Calculations on a complex of beryllium on the silicon site and vanadium on the silicon site in 4H-SiC (4H polytype, charge -2, spin 1/2, on the hexagonal site of Si and the quasi-cubic site of Si, about Cs symmetry, nucleus: V with 4 C at 1.85 to 2.09 Å, part of the defect and with the most spin) with DD-PBE0 on HSE06 geometries yield a net spin within the atom's Voronoi cell of 1.006 electrons.

With r2SCAN molecular dynamics, we obtain for the recoil ejection of SiO(CH3) from the surface of α-cristobalite SiO2(101) with 4.9 OCH3 per nm² (kick along the outward normal to the group SiO(CH3) as a whole, which has 3 Si-O bonds to the surface and whose Si lies 3.33 Å below the highest atom, 1.63 nm² cell at 0 K) (remark: not checked against measurements) an estimated residual outward kinetic energy of SiO(CH₃) after escape, for a recoil energy of 31.68 eV of 6.16 eV and an estimated residual outward kinetic energy of SiO(CH₃) after escape, for a recoil energy of 35.42 eV of 12.35 eV.

Calculations on an O atom (bonded to 3 In at 2.02 to 2.18 Å) in amorphous In-Ga-Zn oxide (In:Ga:Zn = 2:3:1) (defect-free, quenched sample 4) with HSE06 on r2SCAN geometries (remark: such values missed their lab check; a learned potential made the glass) yield a ¹⁷O C_Q of 6.19 MHz.

With HSE06 hybrid DFT, we obtain for the Ge_Al–V_N center in AlN (charge +1, spin 1/2, about Cs symmetry, nucleus: Al with 3 N at 1.86 to 1.89 Å, 3.11 Å from the atom with the most spin, mean of 2 alike) (remark: the isotropic part lacks core polarization) a smallest-magnitude principal component of A(²⁷Al) of 98.7 MHz, a principal ²⁷Al hyperfine coupling of second-largest magnitude of 101 MHz and a largest-magnitude principal value of the ²⁷Al hyperfine tensor of 130 MHz.

With r2SCAN-D4//ωB97X-D3(BJ), we obtain for the reactant complex of the gas-phase protolysis TiCpCl3 + N2H4 → Ti(NH2NH)Cl3 + CpH (singlet spin state) (remark: not checked against measurements) a relative enthalpy at 298 K (vs. separated reactants) of -49.8 kJ mol⁻¹.

With LAK with a full core hole on r2SCAN geometries, we obtain for an O atom (neighbours Ga at 1.82 Å (which has 4 O), Ga at 1.84 Å (4 O), Zn at 2.00 Å (3 O)) in non-crystalline Ga-Zn oxide of metal composition Ga:Zn = 5:1 (pristine structure from quench run 6, 1 eV line broadening, absolute energy scale set by the measured peak of ZnO) (remark: such values missed their lab check; a learned potential made the glass) an E_onset (O K-edge, σ = 0.25 Mb) of 532.92 eV, a center of mass of the O K-edge XAS spectrum between 528 and 548 eV of 538.53 eV, an O K-edge XANES peak energy (peak 1 of 3) of 534.4 eV, an O K-edge NEXAFS peak energy (2nd peak out of 3) of 538.1 eV and a photon energy at the 3rd of 3 O K-edge absorption maxima of 542.3 eV.

With r2SCAN meta-GGA, we obtain for Ca on Ga's site next to Si on Ga's site in β-Ga2O3 in C2/m (charge 0, at a 6-fold site of Ga and a 4-fold site of Ga, C1 symmetry, atom: the defect's Si, with 4 O as neighbours) a maximum eigenvalue of the atom's 3×3 on-site Hessian block (all other atoms frozen) of 49.4 eV/Å², an on-site IFC (intermediate axis, other atoms fixed) of 42.4 eV/Å² and an on-site force constant along the softest direction (all other atoms fixed) of 36.2 eV/Å².

With rev-vdW-DF2, we obtain for a bilayer of WSSe (Se-W-S from the bottom) on WSSe (S-W-Se from the bottom) in AbA AbA stacking (at 2 GPa vertical pressure, sites listed from the bottom up, capitals for anions) (remark: not checked against measurements; sensitive to the choice of valence shells) an enthalpy relative to AbA BcB stacking of 127.75 meV per unit cell and an interlayer gap Δz between the interfacial atomic planes of 3.570 Å.

With HSE06 hybrid DFT, we obtain for the Al_Zr–Cl_O center in baddeleyite (ZrO₂) (global-minimum configuration found for each charge state) (remark: not checked against measurements) a defect relaxation volume in charge state -1 at EF = E_VBM of 6.2 Å³ and a charge-state -1 relaxation volume, Fermi level pinned to the conduction band edge of 6.8 Å³.

Calculations on the reaction P=O + HCl → P(Cl)-OH of one molecule with one P=O bond in phosphosilicate glass with one P to eight Si (modelled as Si32P4O74) (at one 1.45 Å bond picked for a low transition state, with the attacked P bonded to 4 O, and the double bond's O to 1 P) with rev-vdW-DF2 on r2SCAN+rVV10 geometries (remark: not checked against measurements; the glass is a bond-switching model) yield an E(pre-reaction complex) − E(empty glass) − E(free molecule) of -0.25 eV.

Calculations on the W_Hf–V_O center in monoclinic HfO₂ (charge +1, spin 1/2, on the O site with 4 Hf at a mean 2.20 Å, about C1 symmetry, nucleus: W with 6 O at 1.94 to 2.21 Å, part of the defect and with the most spin) with PBEsol on HSE06 geometries (remark: transition-metal guests' couplings missed their lab check; much of the isotropic part may be the PAW potential's error; the PAW potential made test molecules' isotropic parts too large; the orbital term is left out, and may be large; the isotropic part lacks core polarization) yield a ¹⁸³W isotropic hyperfine coupling constant of -92.3 MHz.

With r2SCAN meta-GGA, we obtain for an In atom (with a share of the trapped electrons; neighbours O at 2.17, 2.18, 2.18 and 2.24 Å; nearest metal Ga at 3.09 Å; 1.96 Å from the defect) at an O vacancy (charge 0; the missing O was bonded to 3 In and 1 Ga; nearest metals Ga at 1.5 Å, In at 2.0 Å, In at 2.4 Å, In at 2.5 Å and Ga at 3.5 Å) in amorphous In-Ga oxide (In:Ga = 1:1) (remark: not checked against measurements; a learned potential made the glass; with the core hole its sign may differ) an initial-state In 1s core-level binding energy shift relative to the In average in the defect-free film of 0.27 eV and an initial-state In 1s core-level binding energy shift relative to the same atom in the defect-free structure of 0.20 eV.